Relaxed structures from a DFT study of one Pb atom on free-standing monolayer GaS with one S vacancy in the upper face

They can include metastable forms and reference structures, such as a clean host or a free molecule. Learned potentials proposed many of the starting structures, and made any amorphous part.

A slab (Ga32PbS31), relaxed in r2SCAN+rVV10:
64
Lattice="14.3082 0 0 -7.1541 12.3913 0 0 0 19" pbc="T T F"
S 7.125 12.376 6.645
S 1.756 3.08 6.702
S 5.336 3.083 6.688
S 8.912 3.082 6.689
S 12.492 3.08 6.702
S -0.03 6.183 6.691
S 3.546 6.181 6.693
S 7.124 6.179 6.689
S 10.703 6.18 6.694
S -1.815 9.276 6.691
S 1.756 9.276 6.692
S 5.336 9.28 6.703
S 8.913 9.28 6.702
S -3.61 12.374 6.702
S -0.03 12.374 6.693
S 3.55 12.374 6.703
Ga 1.738 1.005 7.767
Ga 5.336 1.019 7.764
Ga 8.913 1.019 7.764
Ga 12.512 1.005 7.764
Ga -0.03 4.122 7.769
Ga 3.548 4.114 7.764
Ga 7.124 4.115 7.763
Ga 10.7 4.113 7.764
Ga -1.817 7.213 7.769
Ga 1.758 7.213 7.769
Ga 5.338 7.211 7.765
Ga 8.911 7.212 7.764
Ga -3.6 10.306 7.768
Ga -0.03 10.309 7.769
Ga 3.541 10.307 7.769
Ga 7.125 10.335 7.763
Ga 1.658 0.958 10.218
Ga 5.338 1.022 10.2
Ga 8.907 1.022 10.201
Ga 12.583 0.965 10.214
Ga -0.03 4.124 10.203
Ga 3.553 4.115 10.2
Ga 7.124 4.115 10.204
Ga 10.695 4.115 10.201
Ga -1.818 7.212 10.21
Ga 1.759 7.212 10.209
Ga 5.338 7.206 10.201
Ga 8.91 7.207 10.201
Ga -3.598 10.306 10.202
Ga -0.03 10.31 10.209
Ga 3.54 10.306 10.203
Ga 7.127 10.418 10.214
S 1.757 3.078 11.256
S 5.336 3.083 11.28
S 8.912 3.083 11.281
S 12.491 3.079 11.257
S -0.03 6.183 11.285
S 3.547 6.179 11.285
S 7.124 6.179 11.281
S 10.701 6.18 11.285
S -1.816 9.276 11.285
S 1.757 9.277 11.284
S 5.34 9.28 11.256
S 8.911 9.28 11.257
S -3.61 12.376 11.256
S -0.03 12.375 11.285
S 3.551 12.378 11.255
Pb 7.12 12.372 12.355

A slab (Ga32PbS31), relaxed in r2SCAN+rVV10:
64
Lattice="14.3082 0 0 -7.1541 12.3913 0 0 0 19" pbc="T T F"
Pb 4.426 10.877 6.121
S -7.08 12.376 8.081
S 3.626 0.006 8.167
S 1.8 3.138 8.181
S 5.389 3.105 8.218
S 8.981 3.085 8.24
S 0 6.209 8.232
S 3.564 6.206 8.221
S 7.168 6.197 8.22
S -5.337 9.281 8.174
S -1.778 9.298 8.223
S 7.179 0.001 8.254
S -1.748 3.065 8.267
S -3.564 6.172 8.261
S 1.792 9.307 8.269
S 5.33 9.333 8.262
S 3.653 12.355 8.36
Ga 1.823 1.049 9.244
Ga 5.361 1.038 9.301
Ga 0.031 4.144 9.326
Ga 3.581 4.122 9.286
Ga 7.179 4.123 9.299
Ga 10.779 4.103 9.347
Ga -1.784 7.239 9.318
Ga 1.771 7.225 9.33
Ga 5.362 7.175 9.293
Ga 8.959 7.249 9.304
Ga -3.573 10.347 9.272
Ga -0.019 10.324 9.339
Ga 7.227 10.373 9.289
Ga 12.727 1.009 9.385
Ga 8.923 1.051 9.353
Ga 3.526 10.276 9.477
Ga 5.31 1.048 11.742
Ga 1.538 1.116 11.708
Ga 3.587 4.14 11.724
Ga 7.194 4.119 11.737
Ga 5.37 7.257 11.741
Ga 8.922 7.299 11.741
Ga -3.655 10.392 11.712
Ga 6.977 10.575 11.744
Ga 13.138 0.719 11.796
Ga 9.055 1.007 11.801
Ga 0.007 4.148 11.772
Ga 10.819 4.066 11.784
Ga 1.764 7.243 11.771
Ga -1.809 7.264 11.756
Ga -0.04 10.34 11.777
Ga 3.555 10.327 11.903
S 3.431 0.068 12.748
S 8.824 9.423 12.747
S 7.152 0.028 12.796
S 10.895 0.018 12.808
S -1.689 2.975 12.785
S 5.382 3.116 12.797
S 8.98 3.088 12.825
S 1.818 3.158 12.827
S -0.028 6.227 12.835
S 3.582 6.213 12.791
S 7.157 6.202 12.783
S 10.718 6.204 12.794
S -1.868 9.344 12.808
S 1.727 9.293 12.879
S 5.365 9.271 12.858

A slab (Ga32PbS31), relaxed in r2SCAN+rVV10:
64
Lattice="14.3082 0 0 -7.1541 12.3913 0 0 0 19" pbc="T T F"
Pb 5.262 12.378 6.083
S -5.347 9.299 8.232
S 5.348 9.264 8.234
S 7.045 12.379 8.203
S 3.528 0.017 8.311
S 7.128 0.028 8.295
S 10.732 0.004 8.308
S -1.79 3.148 8.252
S 1.759 3.101 8.318
S 5.339 3.106 8.288
S 8.932 3.131 8.273
S -3.571 6.222 8.279
S 0.007 6.223 8.276
S 3.571 6.19 8.307
S 7.146 6.201 8.281
S -1.779 9.323 8.273
S 1.798 9.312 8.269
Ga 8.939 7.25 9.341
Ga 7.148 10.279 9.329
Ga 1.727 1.038 9.41
Ga 5.32 1.051 9.382
Ga 8.888 1.092 9.358
Ga 12.512 1.139 9.444
Ga 3.555 4.127 9.392
Ga 7.125 4.143 9.36
Ga -0.015 4.175 9.389
Ga 10.734 4.162 9.355
Ga 1.788 7.246 9.364
Ga 5.362 7.225 9.372
Ga -1.777 7.26 9.355
Ga -3.582 10.329 9.371
Ga 0.007 10.34 9.36
Ga 3.595 10.278 9.367
Ga 1.22 0.697 11.821
Ga 5.274 1.031 11.821
Ga 9.017 1.051 11.807
Ga 3.512 4.076 11.83
Ga 7.121 4.129 11.8
Ga 0.005 4.166 11.833
Ga 10.74 4.154 11.793
Ga -1.76 7.262 11.796
Ga 1.817 7.27 11.803
Ga 5.401 7.284 11.812
Ga 8.944 7.251 11.779
Ga -3.556 10.34 11.814
Ga 0.043 10.351 11.796
Ga 3.672 10.38 11.801
Ga 7.353 10.551 11.777
Ga 12.817 1.117 11.879
S 3.433 0.01 12.812
S 7.171 0.034 12.83
S 10.885 0.064 12.819
S 1.705 2.967 12.805
S -3.565 6.229 12.845
S 5.506 9.417 12.814
S 5.338 3.096 12.888
S 8.943 3.118 12.851
S -1.798 3.184 12.918
S 0.031 6.248 12.879
S 3.59 6.209 12.855
S 7.166 6.202 12.861
S -5.328 9.284 12.876
S -1.742 9.324 12.87
S 1.863 9.351 12.856

A slab (Ga32PbS31), relaxed in r2SCAN+rVV10:
64
Lattice="14.3082 0 0 -7.1541 12.3913 0 0 0 19" pbc="T T F"
Pb 1.763 1.013 6.358
S -1.82 3.154 7.884
S 10.717 6.199 7.939
S 5.334 9.246 7.905
S -5.342 9.256 7.906
S 3.507 12.382 7.88
S 7.08 0 8.002
S 5.305 3.064 8.012
S 8.895 3.087 7.959
S 3.542 6.131 8.011
S -0.004 6.177 7.982
S 7.118 6.17 7.965
S -1.808 9.303 7.984
S 1.775 9.283 7.979
S 7.072 12.354 8.007
S 3.438 0.014 8.285
S 1.727 2.974 8.273
Ga 8.92 1.011 9.037
Ga 10.692 4.138 9.009
Ga -1.802 7.223 9.041
Ga 5.335 7.222 9.05
Ga 8.922 7.204 9.019
Ga 3.588 10.336 9.012
Ga 12.334 1.133 9.072
Ga 7.124 4.118 9.057
Ga 1.773 7.225 9.075
Ga 7.148 10.149 9.103
Ga -0.009 10.316 9.074
Ga 5.395 1.065 9.199
Ga 3.614 4.132 9.197
Ga -0.157 4.168 9.154
Ga -3.618 10.176 9.167
Ga 1.565 0.909 9.582
Ga 8.992 1.023 11.482
Ga 12.712 1.201 11.534
Ga 7.087 4.097 11.498
Ga 10.7 4.151 11.451
Ga -1.776 7.233 11.484
Ga 8.939 7.211 11.461
Ga 1.812 7.251 11.51
Ga 5.379 7.272 11.494
Ga 0.041 10.331 11.511
Ga 3.683 10.388 11.454
Ga 5.264 0.972 11.643
Ga 3.468 4.044 11.64
Ga -0.013 4.132 11.614
Ga -3.563 10.322 11.626
Ga 7.402 10.45 11.575
Ga 0.748 0.477 11.81
S 10.857 0.06 12.502
S 8.918 3.101 12.518
S 7.145 6.178 12.528
S 10.727 6.2 12.518
S 1.88 9.34 12.529
S 5.478 9.376 12.508
S 1.678 2.99 12.602
S 5.331 3.076 12.634
S 12.423 3.221 12.629
S 0.013 6.245 12.576
S 3.585 6.207 12.569
S 9.008 9.169 12.642
S -1.724 9.271 12.58
S -3.675 12.348 12.612
S 0.038 12.389 12.57

A slab (Ga32PbS31), relaxed in r2SCAN+rVV10:
64
Lattice="14.3082 0 0 -7.1541 12.3913 0 0 0 19" pbc="T T F"
Pb 6.19 10.793 6.1
S 1.776 3.141 8.201
S 7.156 12.334 8.194
S -3.546 12.386 8.204
S 7.164 0.016 8.3
S 10.735 0.01 8.327
S 5.372 3.107 8.261
S 8.954 3.092 8.296
S 12.526 3.065 8.318
S -0.021 6.209 8.268
S 3.562 6.216 8.258
S 7.163 6.191 8.271
S 10.723 6.179 8.312
S -1.807 9.301 8.265
S 1.767 9.315 8.274
S 5.338 9.328 8.318
S 8.938 9.279 8.257
Ga 5.354 1.038 9.341
Ga 1.85 1.073 9.282
Ga 3.565 4.131 9.314
Ga 1.761 7.245 9.346
Ga 5.368 7.176 9.342
Ga -3.588 10.34 9.336
Ga 8.94 1.046 9.407
Ga 12.556 1.001 9.429
Ga 0.003 4.143 9.361
Ga 7.162 4.12 9.356
Ga 10.742 4.11 9.395
Ga -1.799 7.243 9.361
Ga 8.945 7.234 9.375
Ga -0.031 10.335 9.359
Ga 3.501 10.358 9.418
Ga 7.207 10.305 9.455
Ga 1.473 1.091 11.748
Ga 13.041 0.733 11.832
Ga 5.283 1.047 11.782
Ga 9.001 1.025 11.845
Ga 3.559 4.135 11.752
Ga 7.168 4.123 11.796
Ga 10.779 4.069 11.834
Ga -0.02 4.152 11.804
Ga -1.831 7.265 11.798
Ga 1.743 7.253 11.786
Ga 5.351 7.255 11.788
Ga 8.896 7.293 11.815
Ga -0.062 10.346 11.798
Ga -3.679 10.386 11.775
Ga 3.532 10.343 11.86
Ga 6.952 10.592 11.887
S 7.111 0.022 12.847
S 10.849 0.012 12.846
S 3.388 0.074 12.777
S -1.715 2.977 12.825
S 1.785 3.143 12.844
S 5.346 3.115 12.839
S 3.551 6.208 12.816
S 8.812 9.415 12.835
S 8.949 3.099 12.897
S -0.041 6.23 12.863
S 7.127 6.204 12.853
S 10.703 6.204 12.85
S -1.881 9.345 12.85
S 1.717 9.306 12.878
S 5.3 9.271 12.9

A slab (Ga32PbS31), relaxed in r2SCAN+rVV10:
64
Lattice="14.3082 0 0 -7.1541 12.3913 0 0 0 19" pbc="T T F"
S 1.782 3.154 6.346
S -5.294 9.216 6.276
S 5.313 9.269 6.347
S -7.018 12.312 6.285
S -3.475 12.367 6.277
S 7.207 0.004 6.437
S 5.379 3.098 6.407
S 8.97 3.081 6.438
S 10.755 6.147 6.436
S -0.002 6.182 6.447
S 3.565 6.203 6.381
S 7.161 6.182 6.407
S -1.765 9.279 6.41
S 1.798 9.301 6.446
S -1.764 3.078 6.452
S 3.606 12.378 6.452
Ga 1.918 1.055 7.339
Ga 7.2 10.202 7.338
Ga 12.646 0.959 7.366
Ga -3.581 10.327 7.406
Ga 5.384 1.02 7.463
Ga 8.978 1.033 7.54
Ga 0.016 4.117 7.534
Ga 3.577 4.142 7.452
Ga 7.17 4.12 7.485
Ga 10.748 4.1 7.54
Ga -1.788 7.224 7.503
Ga 1.792 7.226 7.495
Ga 5.356 7.221 7.452
Ga 8.963 7.218 7.461
Ga 0.004 10.327 7.502
Ga 3.595 10.318 7.533
Pb 13.557 0.434 9.804
Ga 1.818 1.261 9.784
Ga 6.971 10.186 9.784
Ga 5.315 1.036 9.905
Ga 7.164 4.124 9.921
Ga 3.591 4.182 9.892
Ga 1.766 7.242 9.933
Ga 5.329 7.189 9.892
Ga -1.827 7.258 9.937
Ga 8.914 7.27 9.904
Ga -0.045 10.344 9.936
Ga -3.672 10.381 9.852
Ga 8.96 1.036 9.98
Ga 10.737 4.114 9.98
Ga -0.003 4.155 9.99
Ga 3.552 10.315 9.99
S 3.455 0.05 10.938
S 8.838 9.374 10.938
S 7.107 0.018 11.001
S 5.354 3.109 10.967
S 8.933 3.103 11.043
S 1.844 3.191 11.025
S -0.029 6.243 11.016
S 3.556 6.208 11.005
S 7.14 6.199 10.967
S 10.691 6.227 11.001
S 5.312 9.198 11.023
S -1.884 9.348 10.963
S 1.732 9.294 11.018
S -1.785 3.116 11.055
S 3.562 12.377 11.056
Ga 12.375 1.112 12.724

A slab (Ga32PbS31), relaxed in r2SCAN+rVV10:
64
Lattice="14.3082 0 0 -7.1541 12.3913 0 0 0 19" pbc="T T F"
S -7.146 12.386 6.352
S 7.101 0.015 6.541
S 8.869 3.139 6.549
S 12.46 3.172 6.548
S 10.692 6.232 6.541
S -5.36 9.294 6.495
S -1.781 9.288 6.526
S -3.575 12.386 6.496
S 10.636 0.015 6.551
S 1.733 3.107 6.564
S 5.302 3.13 6.561
S -0.016 6.216 6.553
S 3.55 6.212 6.611
S 7.093 6.234 6.561
S 1.763 9.298 6.552
S 5.33 9.336 6.566
Ga 1.737 0.976 7.514
Ga 7.178 10.397 7.516
Ga 5.318 1.052 7.602
Ga 8.874 1.062 7.604
Ga -0.061 4.162 7.621
Ga 7.087 4.169 7.631
Ga 10.672 4.174 7.603
Ga -1.811 7.236 7.621
Ga 1.751 7.251 7.65
Ga 8.903 7.258 7.601
Ga -3.571 10.322 7.574
Ga -0.019 10.341 7.621
Ga 3.519 10.363 7.621
Ga 3.507 4.13 7.655
Ga 5.332 7.288 7.657
Pb 12.554 1.014 8.118
Ga 1.572 0.741 9.969
Ga 5.303 1.054 10.035
Ga 8.846 1.111 10.044
Ga 10.614 4.17 10.043
Ga 8.893 7.267 10.033
Ga -3.539 10.303 10.013
Ga 7.302 10.658 9.971
Ga -0.051 4.104 10.065
Ga 3.48 4.085 10.098
Ga 7.054 4.187 10.074
Ga -1.804 7.215 10.064
Ga 1.757 7.247 10.082
Ga 5.357 7.334 10.1
Ga 0.003 10.344 10.064
Ga 3.575 10.384 10.066
S 7.083 0.027 11.127
S 10.571 0.034 11.14
S 1.646 2.884 11.078
S 8.841 3.156 11.148
S 12.411 3.22 11.142
S -0.013 6.179 11.144
S 3.548 6.213 11.141
S 10.672 6.24 11.125
S -5.376 9.346 11.054
S -1.777 9.286 11.129
S 1.796 9.313 11.146
S 5.481 9.524 11.078
S -3.634 12.372 11.056
S 5.29 3.102 11.155
S 7.113 6.257 11.156
Ga 12.68 0.942 11.705
Ga -6.651 12.08 12.648

A slab (Ga32PbS31), relaxed in r2SCAN+rVV10:
64
Lattice="14.3082 0 0 -7.1541 12.3913 0 0 0 19" pbc="T T F"
S -5.284 9.189 7.015
S -3.453 12.376 7.026
S 1.777 3.175 7.071
S 3.551 6.206 7.129
S 5.286 9.257 7.059
S -6.89 12.234 7.077
S 7.204 0.007 7.184
S 5.375 3.102 7.182
S 10.751 6.147 7.181
S -0.025 6.195 7.216
S 7.155 6.184 7.181
S -1.775 9.286 7.194
S 1.774 9.313 7.213
S -1.768 3.087 7.267
S 8.975 3.079 7.344
S 3.594 12.378 7.264
Ga 12.783 0.875 7.909
Ga 2.018 1.121 8.147
Ga 7.191 10.067 8.129
Ga 5.393 1.019 8.234
Ga 3.561 4.152 8.211
Ga 1.78 7.231 8.249
Ga 5.336 7.227 8.206
Ga 8.97 7.21 8.23
Ga -3.603 10.339 8.164
Ga 0.043 4.135 8.304
Ga 7.13 4.144 8.293
Ga -1.815 7.227 8.279
Ga -0.012 10.349 8.28
Ga 3.595 10.283 8.298
Ga 8.91 1.015 8.406
Ga 10.73 4.168 8.406
Pb 11.576 1.586 10.239
Ga 14.007 0.166 10.527
Ga 6.961 10.191 10.55
Ga 1.797 1.263 10.574
Ga -3.712 10.403 10.61
Ga 5.266 1.039 10.682
Ga 3.549 4.187 10.654
Ga 7.112 4.154 10.718
Ga 5.302 7.223 10.65
Ga -1.858 7.288 10.719
Ga 1.75 7.252 10.681
Ga 8.888 7.313 10.678
Ga -0.084 10.357 10.719
Ga -0.031 4.195 10.758
Ga 3.511 10.321 10.751
Ga 8.736 0.959 10.878
Ga 10.689 4.352 10.878
S 3.433 0.062 11.704
S 5.307 3.115 11.741
S 7.11 6.238 11.737
S -1.92 9.371 11.724
S 8.814 9.389 11.699
S 8.887 3.131 11.815
S 1.802 3.206 11.789
S 3.534 6.221 11.756
S -0.041 6.282 11.774
S 5.283 9.228 11.781
S 1.697 9.289 11.772
S -3.659 6.391 11.902
S -0.204 12.366 11.901
S -1.797 3.342 11.985
S 3.373 12.278 11.979

A slab (Ga32PbS31), relaxed in r2SCAN+rVV10:
64
Lattice="14.3082 0 0 -7.1541 12.3913 0 0 0 19" pbc="T T F"
S -5.318 9.234 7.023
S -3.502 12.379 7.023
S 5.344 3.116 7.134
S 1.749 3.158 7.094
S 3.54 6.216 7.113
S 7.127 6.205 7.135
S 5.293 9.297 7.094
S 7.181 0.015 7.16
S 8.942 3.098 7.199
S -0.022 6.199 7.195
S 10.732 6.165 7.16
S -1.786 9.292 7.153
S 1.774 9.31 7.196
S -7.014 12.31 7.19
S 10.729 0.007 7.257
S 12.512 3.096 7.257
Ga 5.361 1.037 8.185
Ga 1.947 1.081 8.155
Ga 7.125 4.147 8.215
Ga 3.54 4.157 8.189
Ga -1.816 7.237 8.241
Ga 1.778 7.233 8.238
Ga 5.323 7.247 8.189
Ga 8.936 7.23 8.185
Ga 7.191 10.164 8.155
Ga -3.605 10.342 8.159
Ga -0.022 10.345 8.241
Ga 8.927 1.04 8.28
Ga -0.005 4.144 8.273
Ga 10.717 4.14 8.28
Ga 3.563 10.324 8.273
Pb 12.667 0.947 8.788
Ga 5.313 1.051 10.622
Ga 1.878 1.202 10.581
Ga 3.544 4.195 10.631
Ga 7.093 4.165 10.649
Ga 5.293 7.224 10.631
Ga 8.9 7.264 10.622
Ga 7.052 10.163 10.582
Ga -3.656 10.371 10.61
Ga 8.831 1.086 10.719
Ga -0.007 4.153 10.736
Ga 10.629 4.2 10.719
Ga 1.757 7.245 10.673
Ga -1.845 7.26 10.673
Ga 3.554 10.32 10.736
Ga -0.056 10.359 10.673
Ga -7.127 12.375 11.343
S 3.56 0.031 11.708
S 5.313 3.121 11.698
S 7.107 6.229 11.698
S -1.865 9.337 11.708
S 1.722 9.304 11.749
S 8.907 9.292 11.709
S 7.056 0.029 11.754
S 8.859 3.146 11.783
S 1.818 3.197 11.778
S -0.043 6.247 11.75
S 3.537 6.218 11.751
S 10.657 6.266 11.754
S 5.294 9.218 11.778
Ga 12.386 1.109 11.977
S -1.9 3.373 11.968
S 3.282 12.349 11.968

A slab (Ga32PbS31), relaxed in r2SCAN+rVV10:
64
Lattice="14.3082 0 0 -7.1541 12.3913 0 0 0 19" pbc="T T F"
S 5.208 9.179 6.712
S 7.092 12.194 6.658
S -3.501 12.263 6.688
S 8.981 9.156 6.767
S 8.902 3.087 6.949
S 7.085 6.143 6.924
S -1.78 9.208 6.863
S 1.7 9.237 6.92
S -0.1 12.387 6.939
S 3.429 12.352 6.886
S 5.268 3.098 6.98
S -0.014 6.146 7.05
S 10.732 6.114 6.954
S 3.488 6.152 6.952
S -1.792 3.115 7.06
S 1.739 2.962 7.653
Ga 7.076 10.117 7.713
Ga 1.775 0.393 7.869
Ga 8.916 7.161 7.944
Ga -3.577 10.237 7.889
Ga 3.512 10.286 7.905
Ga 5.236 0.991 7.985
Ga 8.854 1.001 7.998
Ga 7.11 4.093 8.024
Ga -1.839 7.217 8.037
Ga 5.3 7.236 7.957
Ga -0.063 10.307 7.988
Ga 10.682 4.084 8.084
Ga 1.761 7.23 8.08
Ga 3.655 4.223 8.197
Ga -0.217 4.221 8.268
Pb 12.53 0.855 8.536
Ga 1.091 2.282 9.875
Ga 7.207 10.229 10.148
Ga -5.942 12.346 10.268
Ga 5.12 1.039 10.432
Ga 8.853 1.07 10.436
Ga 8.923 7.155 10.372
Ga 5.373 7.367 10.409
Ga -3.622 10.314 10.354
Ga -0.064 10.38 10.425
Ga 3.588 10.402 10.357
Ga 7.092 4.11 10.466
Ga 10.706 4.083 10.538
Ga -1.871 7.322 10.479
Ga 1.791 7.354 10.517
Ga 3.652 4.389 10.615
Ga -0.197 4.423 10.797
S 10.748 0.083 11.319
S 8.909 9.213 11.378
S 5.434 9.465 11.431
S 6.993 0.052 11.467
S 7.102 6.212 11.468
S 10.688 6.202 11.527
S -1.862 9.38 11.52
S 1.783 9.438 11.495
S -3.867 12.357 11.454
S 5.305 3.087 11.577
S 8.867 3.099 11.57
S 3.629 6.449 11.639
S 1.803 3.491 11.672
S -0.051 6.492 11.677
S -1.847 3.224 11.771
Ga 13.038 0.77 12.342

A slab (Ga32PbS31), relaxed in r2SCAN+rVV10:
64
Lattice="14.3082 0 0 -7.1541 12.3913 0 0 0 19" pbc="T T F"
S 3.178 12.225 6.78
S 5.179 9.159 6.944
S 7.093 12.181 6.893
S -5.287 9.22 7.059
S 8.904 3.107 7.226
S -1.784 3.218 7.178
S 7.108 6.177 7.187
S 10.708 6.175 7.218
S 1.629 9.2 7.182
S 6.938 0.004 7.254
S 5.27 3.082 7.312
S -0.053 6.135 7.337
S 3.469 6.085 7.257
S -1.878 9.293 7.265
S 3.407 0.038 7.418
S 1.691 3.009 7.428
Ga 7.067 10.082 7.975
Ga 3.456 10.3 8.048
Ga 8.843 0.965 8.146
Ga 5.275 7.208 8.2
Ga 8.914 7.231 8.236
Pb 12.284 0.843 8.3
Ga 7.102 4.134 8.29
Ga 10.724 4.132 8.289
Ga -1.847 7.224 8.329
Ga 1.731 7.193 8.333
Ga -0.089 10.314 8.297
Ga 1.435 0.869 8.366
Ga 5.232 1.047 8.427
Ga 3.495 4.079 8.431
Ga -3.67 10.32 8.353
Ga -0.06 4.095 8.464
Ga 7.176 10.239 10.392
Ga 0.354 0.196 10.513
Ga 3.614 10.403 10.533
Ga 8.979 1.07 10.608
Ga 5.357 7.314 10.636
Ga 7.143 4.191 10.72
Ga 10.719 4.195 10.741
Ga 8.935 7.284 10.673
Ga -0.008 10.362 10.723
Ga -1.808 7.273 10.76
Ga 1.799 7.285 10.754
Ga -3.612 10.378 10.815
Ga 5.416 1.104 10.85
Ga 0.008 4.17 10.936
Ga 3.612 4.222 10.87
Ga 12.655 1.199 11.236
S 5.388 9.406 11.627
S 8.936 3.11 11.74
S 7.135 6.273 11.741
S 1.85 9.395 11.72
S 7.257 0.046 11.777
S 10.746 0.04 11.75
Ga 1.949 1.177 11.837
S 3.626 6.329 11.83
S 10.688 6.253 11.804
S -1.787 9.331 11.833
S 8.863 9.327 11.752
S 5.413 3.175 11.905
S -0.001 6.305 11.867
S -1.858 3.306 12.077
S -3.3 12.353 12.141
S 1.876 3.424 12.22

A slab (Ga32PbS31), relaxed in r2SCAN+rVV10:
64
Lattice="14.3082 0 0 -7.1541 12.3913 0 0 0 19" pbc="T T F"
Pb 12.284 0.972 6.307
S 0.369 0.075 6.956
S 1.86 3.351 7.177
S -1.827 3.45 7.255
S -3.407 12.372 7.389
S 5.376 3.15 7.534
S -3.657 6.335 7.547
S 0.034 6.377 7.491
S 7.256 0.036 7.575
S 8.883 3.103 7.552
S 3.63 6.378 7.618
S -1.76 9.373 7.622
S 8.895 9.368 7.614
S 7.119 6.305 7.651
S 1.893 9.481 7.738
S 5.361 9.486 7.7
Ga 1.966 1.265 8.247
Ga 0.054 4.208 8.369
Ga 3.55 4.222 8.517
Ga 10.686 4.215 8.512
Ga 7.2 10.724 8.523
S 10.967 0.284 8.618
Ga 5.399 1.05 8.583
Ga 7.12 4.198 8.643
Ga -1.801 7.279 8.607
Ga -3.605 10.393 8.632
Ga 1.789 7.338 8.668
Ga 8.912 7.338 8.717
Ga 0.011 10.409 8.733
Ga 5.387 7.389 8.759
Ga 8.801 1.166 8.851
Ga 3.662 10.318 9.016
Ga 7.08 11.987 10.593
Ga 1.803 1.037 10.672
Ga 12.196 0.744 10.77
Ga -0.052 4.027 10.8
Ga 10.638 4.097 10.945
Ga 5.308 0.999 11.029
Ga 3.461 4.077 10.95
Ga -1.841 7.188 11.034
Ga 7.091 4.119 11.08
Ga 1.695 7.187 11.096
Ga -3.687 10.322 11.088
Ga 5.299 7.217 11.215
Ga 8.906 7.181 11.152
Ga -0.07 10.331 11.171
Ga 8.745 1.035 11.274
Ga 3.514 10.201 11.448
S 12.434 2.882 11.714
S 1.67 2.992 11.936
S 3.458 0.048 12.012
S -0.092 6.035 12.032
Ga 7.023 10.186 12.034
S 5.261 3.083 12.06
S 3.476 6.093 12.114
S 10.722 6.096 12.114
S -1.876 9.251 12.132
S 8.89 3.152 12.195
S 7.104 6.15 12.207
S 1.621 9.189 12.306
S -0.171 12.37 12.3
S 3.422 12.377 12.275
S -5.272 9.134 12.404
S 5.141 9.035 12.693

A slab (Ga32PbS31), relaxed in r2SCAN+rVV10:
64
Lattice="14.3082 0 0 -7.1541 12.3913 0 0 0 19" pbc="T T F"
S -5.298 9.184 6.359
S 5.257 9.203 6.412
S 7.209 12.261 6.417
S 3.517 6.138 6.522
S 7.136 6.144 6.539
S -3.564 12.381 6.53
S 7.165 0 6.607
S 1.724 3.096 6.576
S 5.345 3.073 6.58
S 8.957 3.068 6.618
S 12.514 3.06 6.608
S 10.736 6.121 6.6
S -0.037 6.166 6.602
S -1.799 9.278 6.551
S 1.755 9.281 6.558
S 3.567 12.353 6.551
Ga 7.156 10.1 7.422
Ga 12.584 0.929 7.513
Ga 1.757 0.985 7.531
Ga 3.539 4.101 7.624
Ga 7.146 4.1 7.647
Ga 1.768 7.216 7.624
Ga 5.318 7.181 7.564
Ga 8.931 7.209 7.584
Ga -3.63 10.288 7.561
Ga -0.022 10.308 7.646
Ga 3.574 10.283 7.631
Ga 5.355 1.011 7.654
Ga 8.97 1.004 7.691
Ga -0.044 4.116 7.712
Ga 10.738 4.082 7.724
Ga -1.818 7.225 7.654
Ga 6.955 10.161 9.833
Pb 13.346 0.331 10
Ga 1.727 1.204 9.997
Ga 5.305 7.155 10.005
Ga 8.876 7.291 10.024
Ga -3.705 10.36 10.005
Ga 5.33 1.032 10.092
Ga 9.051 1.008 10.13
Ga 7.16 4.101 10.083
Ga 3.579 4.151 10.066
Ga -1.851 7.289 10.088
Ga 1.768 7.271 10.057
Ga -0.048 10.341 10.079
Ga 3.56 10.326 10.085
Ga 10.727 4.146 10.174
Ga -0.097 4.227 10.162
S 3.424 0.042 11.096
S 7.152 0.012 11.146
S 3.527 6.182 11.144
S 7.121 6.188 11.095
S 10.642 6.283 11.136
S 5.302 9.165 11.102
S 1.75 9.318 11.145
S -1.899 9.373 11.12
S 8.789 9.383 11.065
S 5.339 3.098 11.156
S 8.934 3.079 11.196
S 1.755 3.169 11.196
S -0.019 6.322 11.158
S 3.703 12.362 11.178
S -1.798 3.427 11.452
Ga -0.355 1.75 12.641

A slab (Ga32PbS31), relaxed in r2SCAN+rVV10:
64
Lattice="14.3082 0 0 -7.1541 12.3913 0 0 0 19" pbc="T T F"
S -1.82 3.275 6.508
S -5.28 9.233 6.617
S 7.142 6.185 6.748
S 1.756 9.245 6.684
S -1.756 9.286 6.733
S 7.179 12.333 6.665
S -3.542 12.351 6.701
S 1.777 3.062 6.778
S 5.345 3.076 6.762
S 8.906 3.078 6.793
S 0.029 6.239 6.75
S 3.584 6.172 6.767
S -3.606 6.254 6.77
S 5.367 9.275 6.777
S -0.012 12.377 6.762
S 3.546 12.35 6.847
Ga -0.018 4.162 7.652
Ga 10.705 4.179 7.662
Ga 7.292 10.281 7.713
Ga 1.762 0.915 7.784
Ga 5.342 0.995 7.824
Ga 3.563 4.109 7.841
Ga 7.108 4.135 7.838
Ga 1.824 7.244 7.831
Ga 5.366 7.228 7.839
Ga -1.775 7.253 7.818
Ga 8.896 7.272 7.818
Ga 3.495 10.246 7.811
Ga -3.565 10.299 7.79
Ga 0.024 10.31 7.823
Ga 8.934 0.976 7.859
Pb 12.583 0.032 8.828
Ga 12.49 2.662 8.852
Ga 1.555 0.65 10.216
Ga -1.77 7.215 10.239
Ga -3.549 10.268 10.249
Ga 7.377 10.546 10.209
Ga 5.302 0.99 10.26
Ga 8.9 1.006 10.286
Ga -0.044 4.058 10.332
Ga 3.527 4.061 10.274
Ga 7.089 4.143 10.271
Ga 10.726 4.096 10.336
Ga 1.824 7.228 10.261
Ga 5.388 7.27 10.279
Ga 8.89 7.278 10.252
Ga 0.036 10.3 10.276
Ga 3.557 10.265 10.284
S 1.694 2.883 11.217
S 5.325 3.06 11.349
S 8.904 3.102 11.314
S 0.025 6.154 11.275
S 3.581 6.167 11.334
S 10.709 6.201 11.258
S -1.755 9.252 11.332
S 5.494 9.413 11.252
S -3.636 12.325 11.312
S 3.536 12.361 11.299
S 7.147 6.201 11.359
S 1.787 9.242 11.401
S -5.318 9.288 11.383
S -0.053 12.363 11.353
S -1.819 3.211 11.569
Ga 12.875 0.733 12.492
